Task: estimate the hybrid DFT (HSE06) result for GeSn2Zr3 (No. 156).
Answer: calculated energy band gap 0.0 eV

Task: estimate the DFT (r2SCAN) result for Ba2STe (No. 160).
Answer: total energy with respect to the R-3m structure 60.90 meV atom⁻¹

Task: estimate the optB88-vdW result for HfN6Ti4Zr (No. 123).
Answer: N(E) within ~0.4 eV of E_F 0.392 states/eV per atom

Task: estimate the hybrid DFT (HSE06) result for TaPd2 (Cmcm) (+1.6% biaxial strain in the (001) plane) (remark: doubtful).
Answer: softest optical mode frequency at q = 0 (negative if unstable) 18.81 cm^-1

Task: estimate the DFT (PBEsol) result for Cd2GeN4Si (No. 82).
Answer: volume 12 A^3/atom

Task: estimate the hybrid DFT (HSE06) result for V2MoCr (F-43m).
Answer: calculated energy band gap 0.0 eV

Q: What does TM give for ZrTiNbN3 (Imm2)?
A: The enthalpy of formation is -1.6 eV per atom.

Q: What does DFT (LDA) give for Al3As2B2P3 (No. 160) (remark: doubtful: the gap is so narrow that the bands may be inverted)?
A: The conduction-band effective mass is 0.35 m₀.

Task: estimate the DFT (r2SCAN) result for CGe6Si (No. 156) (+1.5% biaxial strain in the (0001) plane).
Answer: N(E) within ~0.2 eV of E_F 0.059 states/eV per atom, total energy per atom referenced to zero strain 5.347 meV atom⁻¹ and mean in-plane stress σ_∥ (positive = tensile) 2.816 GPa

Q: What does DFT (PBEsol) give for AlHfSi (No. 43)?
A: The N(E) within ~0.2 eV of E_F is 0.725 states/eV per atom, the direction-averaged ω_p is 4.997 eV and the product of resistivity and electron mean free path, averaged over directions is 10.37 10⁻¹⁶ Ω m².

Task: estimate the SevenNet-0 (machine-learned potential) result for AlCu (No. 191).
Answer: softest optical mode frequency at q = 0 (negative if unstable) -94.37 cm^-1

Task: estimate the DFT (r2SCAN) result for Ag2S3Si (No. 15).
Answer: conduction-band effective mass 0.22 m₀

Task: estimate the DFT (PBEsol) result for FeNiPt (No. 107).
Answer: N(E) within ~0.2 eV of E_F 0.784 states/eV per atom, mean Fermi speed 4.100 10⁵ m/s, DOS spin polarization near E_F -45.14 % and highest spin moment of any atom 2.800 μ_B

Q: What does DFT (PBEsol) give for Au2Ni (No. 139)?
A: The enthalpy of formation is 0.1 eV per atom.

Q: What does hybrid DFT (HSE06) give for SiTi3Zn2 (No. 123)?
A: The second-order elastic constant C33 is 184.0 GPa, the second-order elastic constant C44 is 98.78 GPa, the Poisson's ratio (Voigt–Reuss–Hill average) is 0.307, the longitudinal wave speed c_L in a polycrystal is 5.909 km s⁻¹, the polycrystalline shear wave velocity is 3.121 km s⁻¹ and the Debye temperature Θ_D from the average sound velocity is 421.2 K.

Q: What does DFT (PBEsol) give for BiBr6InRb2 (No. 146)?
A: The hole effective mass (harmonic mean over directions) is 0.177 m₀, the shear modulus (VRH average) is 4.75 GPa, the E_VRH is 12.90 GPa, the second-order elastic constant C11 is 23.95 GPa, the second-order elastic constant C12 is 14.69 GPa and the second-order elastic constant C13 is 12.95 GPa.